Crystal & Symmetry & System & Functional & Remark & Result \\
\hline
wurtzite GaN & P63mc & S on N's site next to a vacancy of Ga, net spin 2 μB at charge 0 and 1 μB at charge -1 & DD-r²SCAN & - & total mass-weighted distortion ΔQ (0/-1) 1.64 amu^½ Å; maximum atomic displacement between charge states 0 and -1 0.10 Å \\
surface reaction in which Ir(chd)* and O* give Ir* and cyclo[CH(O)CHCH2CH2CHCH]* on an Ir(100) slab & - & chd: 1,3-cyclohexadiene & RPBE//rev-vdW-DF2 & this method puts whole depositions too far uphill & reaction energy with each species adsorbed separately 1.02 eV \\